According to bond-order (force field), hexagonal cadmium selenide (+1% [0001] uniaxial strain) has a lowest optical phonon at the zone centre (negative if imaginary) of 56.08 cm⁻¹.